HfSnSe4 (P-3m1), I substituting for Se (next to 3 Hf), 1 in 16; PBE+D3(BJ) (remark: doubtful); net magnetic moment of the simulation cell (spin only) 0.327 μ_B; largest on-site spin moment 0.047 μ_B